Calculated properties

Q: What does harmonic transition-state theory on RPBE//rev-vdW-DF2 give for the dissociation of adsorbed MoOCl4 into adsorbed MoCl4 and O on CO-precovered Mo(110) (10.7 CO per nm²) (1.12 nm² cell) (remark: the layer rearranges into a higher form than its reference, and a lower one may exist; any barrier to entering the layer is left out; only an estimate, as no saddle converged)?
A: The log10 of the reactive sticking coefficient at 300 °C, neglecting site blocking by the layer is -29.7.

Q: What does r2SCAN ΔSCF on r2SCAN+rVV10 geometries give for an O atom (in C10H10O3Y; bonded to O and C; one of 2 alike) of the adsorbed product of the step O-Y(C5H5)2* + O3 → O-Y(C5H5)(C5H5O3)* (earlier: YCp3 binds at O-H and loses Cp as CpH) on α-cristobalite SiO2(101) with 4.9 single silanols per nm² (coverage 0.61 per nm²) (remark: not checked against measurements; the product may have lower forms)?
A: The O 1s XPS shift, initial-state part (ref. O bonded to O in O3 gas) is -1.12 eV.

Q: What does PBEsol ΔSCF on HSE06 geometries give for an O atom (bonded to 3 Hf at 1.92 to 2.13 Å; 3.9 Å from the defect's centre; 3.2 Å into the amorphous HfO2 from the other interface) at an O vacancy (charge +2; 5.5 Å into the amorphous HfO2 from the interface) in a stack of HfO2 on SiO2 (both amorphous) (remark: atoms' shifts narrowly missed their lab check; one small model of the interface)?
A: The O 1s core-level shift (CLS) referenced to the same atom in the defect-free cell is 0.63 eV, the ΔE_B^initial(O 1s) vs. the same atom without the defect is 0.66 eV and the final-state contribution to the O 1s core-level shift relative to the same atom without the defect is -0.03 eV.

Task: estimate the hybrid DFT (HSE06) result for the Bi(Hf) defect in 1T-hafnium disulfide (No. 164) (remark: a further charge may be stable; this method missed its lab check).
Answer: maximum stable charge state, q_max 0.00 e and q_min (lowest stable charge state) -1 e

Q: What does r2SCAN with HSE06 band edges give for the Pt(i) defect in wurtzite indium nitride (with chemical potentials relative to the elements of -1.88 eV for Pt) (remark: an unsure finite-size correction; a lower state may be missing; the defect may not keep this charge in a larger cell; not checked against measurements)?
A: The formation energy at the VBM for charge state +4 is 4.72 eV and the formation energy at the VBM for charge state +3 is 4.60 eV.

Task: estimate the PW6B95-D3(BJ)//ωB97X-D3(BJ) result for the gas-phase abstraction TaH3Cp2 + F → TaH2Cp2 + HF (remark: the same calculation in ωB97M-V missed its lab check on transition metals' reaction enthalpies; strong spin-orbit coupling is left out).
Answer: reaction enthalpy ΔH_r (298 K) -295.3 kJ mol⁻¹

Task: estimate the r2SCAN on HSE06 geometries result for Al on Sn's site next to Al on Sn's site in rutile SnO2 (P42/mnm) (charge -1, spin 1/2, about Cs symmetry, nucleus: Al with 6 O at 1.87 to 2.16 Å, part of the defect, 2.16 Å from the atom with the most spin).
Answer: ²⁷Al nuclear quadrupole coupling constant (NQCC) -3.50 MHz and local spin population from Voronoi analysis -0.008 electrons

Q: What does B3LYP-D4/C-PCM give for the second transition state in the aqueous cleavage of the Ge-O bond of Ge(GeH3)(OH)2-OGeH3 (a cluster model of germanium's native oxide) by OH⁻ (3 further explicit waters, etchant at 1 mol/L, associative path; at this point: Ge-O breaks)?
A: The Ge–O distance to the leaving group is 2.453 Å and the modulus of the imaginary frequency ω_i is 85 cm⁻¹.

Q: What does r2SCAN on r2SCAN+rVV10 geometries give for a surface Hf atom (bonded to 4 O and 2 H, and to Si of the adsorbate; 0.8 Å below the adsorbate-free surface's top heavy atom) beside intact adsorbed trisilylamine on bare monoclinic HfO2(001) (coverage 0.95 per nm²) (remark: the surface is metastable, as it has a lower form; at best metastable, as a reacted form is lower; a bond of the surface opens)?
A: The ground-state q_Bader(Hf) is 2.45 e and the atoms-in-molecules (AIM) charge on Hf with the core vacancy present and its charge counted is 2.53 e.

Task: estimate the r2SCAN molecular dynamics result for one impact of a neutral 80 eV Ar atom on (0001)-oriented graphite (incident along the normal, aimed at a point 0.1 Å from the middle of the widest gap between the top atoms, on a line that passes 1.32 Å from C at the top and 1.36 Å from C at the top, slab at 0 K, depths below the host's highest atom, negative above it) (remark: one trajectory, not a mean).
Answer: instantaneous slab kinetic energy (t = 0.7 fs) 0.00 eV, instantaneous slab kinetic energy (t = 4 fs) 0.00 eV, instantaneous slab kinetic energy (t = 7.3 fs) 0.03 eV, instantaneous slab kinetic energy (t = 10.8 fs) 0.91 eV, instantaneous slab kinetic energy (t = 13.1 fs) 3.74 eV and instantaneous slab kinetic energy (t = 14.9 fs) 7.07 eV

Q: What does RPBE on r2SCAN geometries give for Re diffusing by the vacancy mechanism in ZrSi2 (zirconium disilicide) (No. 63) (on Zr's site, paired with a vacancy of Zr, axes c < a < b) (remark: the same calculation in r2SCAN missed its lab check; an upper bound)?
A: The extrinsic diffusion activation energy (fixed vacancy concentration) is 3.45 eV.

Task: estimate the HSE06 on r2SCAN geometries result for a Zn atom (bonded to 4 O; 2.46 Å from the defect) at interstitial H (charge -1; as a hydroxyl; nearest metals Zn at 2.5 Å, Zn at 2.5 Å, Zn at 2.5 Å, Zn at 2.6 Å and Zn at 3.1 Å) in amorphous In-Zn-O with In:Zn = 1:5 (remark: such values missed their lab check; a learned potential made the glass; it may ionize in a larger cell; metals trap two of the electrons, and in HSE06 such forms are almost never as stable as charge +1).
Answer: C_Q (e²qQ/h) of ⁶⁷Zn 14.3 MHz